{"compound": "2H-WSe2", "space_group": "P63/mmc", "system": "O on Se's site next to Ta on W's site, 2H polytype, at the measured lattice, charge -1", "method": "DFT-r2SCAN", "remark": "such values missed their lab check, which had only other elements", "W 4f ΔBE (initial state, defective minus perfect crystal, 2-atom average at 2.4 Å from the defect center) [eV]": -0.17, "initial-state Se 3d core-level shift ΔEB with respect to the perfect crystal for the atom at 2.5 Å from the defect centre [eV]": -0.65, "Se 3d ΔBE (initial state, defective minus perfect crystal, 2-atom average at 2.8 Å from the defect center) [eV]": -0.66, "Se 3d ΔBE (initial state, defective minus perfect crystal, 2-atom average at 3.4 Å from the defect center) [eV]": -0.62, "W 4f ΔBE (initial state, defective minus perfect crystal, 2-atom average at 3.5 Å from the defect center) [eV]": -0.42, "Se 3d ΔBE (initial state, defective minus perfect crystal, 2-atom average at 3.5 Å from the defect center) [eV]": -0.38}